Simulation summary

α-Al2O3 (R-3c), Mg on Al's site next to Y on Al's site, charge 0, spin 1/2, about C1 symmetry, nucleus: O with 2 Al at 1.85 to 1.92 Å, 1 Mg at 2.00 Å and 1 Y at 2.11 Å, 2.22 Å from the atom with the most spin | DD-PBE0 on HSE06 geometries | isotropic ¹⁷O hyperfine coupling a: -65.4 MHz | axial ¹⁷O hyperfine coupling b (A∥ = a + 2b): -46.8 MHz | quadrupole coupling eQVzz/h of ¹⁷O: -4.64 MHz | net spin on the atom (in its Voronoi cell): 0.275 electrons
baddeleyite (zirconia), defect pair of an O vacancy defect and a Ca atom occupying a Zr lattice site, charge +1, spin 1/2, on the O site with 3 Zr at a mean 2.09 Å, about C1 symmetry, nucleus: O with 3 Zr at 2.05 to 2.22 Å, 2.53 Å from the atom with the most spin | r²SCAN on HSE06 geometries (remark: this charge is never the stable one; in a test radical the isotropic part was over 25% off the all-electron value) | isotropic ¹⁷O hyperfine coupling a: -24.1 MHz | axial ¹⁷O hyperfine coupling b (A∥ = a + 2b): -19.7 MHz
HfO2 (Pca21), F on O's site next to Sc on Hf's site, charge +1, spin 1/2, on the O site with 3 Hf at a mean 2.10 Å, about C1 symmetry, nucleus: O with 2 Hf at 2.14 to 2.24 Å and 1 Sc at 2.27 Å, with the most spin | DD-PBE0 on HSE06 geometries (remark: a lower, rearranged state exists; the electron may be partly the host's own) | isotropic ¹⁷O hyperfine coupling a: -44.0 MHz | axial ¹⁷O hyperfine coupling b (A∥ = a + 2b): -118 MHz | quadrupole coupling eQVzz/h of ¹⁷O: -13.2 MHz | net spin on the atom (in its Voronoi cell): 0.780 electrons
beta-gallium oxide (C2/m, no. 12), Rh atom occupying a Ga lattice site, charge +2, spin 1, on the Ga site with 6 O at a mean 2.00 Å, about Cs symmetry, nucleus: O with 1 Rh at 1.91 Å and 2 Ga at 1.91 Å, 1.91 Å from the atom with the most spin | DD-PBE0 on HSE06 geometries | isotropic ¹⁷O hyperfine coupling a: -11.1 MHz | axial ¹⁷O hyperfine coupling b (A∥ = a + 2b): -13.1 MHz | net spin on the atom (in its Voronoi cell): 0.189 electrons
magnesium oxide, defect pair of a Mg vacancy defect and a F atom occupying an O lattice site, charge +1, spin 1, about Cs symmetry, nucleus: O with 5 Mg at 2.13 to 2.24 Å, 2.96 Å from the atom with the most spin | PBEsol on HSE06 geometries (remark: HSE06, which gave the structure, may spread the hole too far) | isotropic ¹⁷O hyperfine coupling a: -11.0 MHz | axial ¹⁷O hyperfine coupling b (A∥ = a + 2b): -31.1 MHz | quadrupole coupling eQVzz/h of ¹⁷O: -7.16 MHz | net spin on the atom (in its Voronoi cell): 0.461 electrons
HfZrO4 (Pc), C on O's site next to Sr on Hf's site, polar orthorhombic phase, Hf and Zr in alternate (001) planes, charge -1, spin 1/2, on the O site with 2 Hf and 1 Zr at a mean 2.11 Å, about C1 symmetry, nucleus: O with 2 Hf at 2.16 to 2.46 Å and 2 Zr at 2.18 to 2.19 Å, 2.65 Å from the atom with the most spin | r²SCAN on HSE06 geometries (remark: in a test radical the isotropic part was over 25% off the all-electron value) | isotropic ¹⁷O hyperfine coupling a: -15.5 MHz | axial ¹⁷O hyperfine coupling b (A∥ = a + 2b): -4.67 MHz